DFT results

Q: What does r2SCAN give for Au6PdCa2 in P-3m1?
A: The Ca 3d contribution to N(EF) in states per eV per Ca atom is 0.21, the Pd 4d contribution to N(EF) in states per eV per Pd atom is 0.22 and the Au 5d contribution to N(EF) in states per eV per Au atom is 0.059.

Q: What does r2SCAN+rVV10 shifted to the HSE06 gap give for C13H13BrF3NO5 in P-1?
A: The energy at which direct absorption first reaches 1 per micrometre is 4.65 eV, the calculated absorption threshold measured from the band-gap energy is 0.03 eV, the energy at which direct absorption first reaches 10 per micrometre is 4.68 eV, the α_direct at λ = 589 nm is 0.00 per μm and the ideal PCE at 0.5 μm absorber thickness (direct transitions only) is 0.0 %.

Task: estimate the r2SCAN result for Ti4AlSe8 in F-43m.
Answer: atomic volume 22.2 Å³ per atom

Task: estimate the HSE06 result for C13H8BrN3O in P-1.
Answer: calculated Eg (direct) 3.38 eV and calculated SOC-corrected band gap 3.38 eV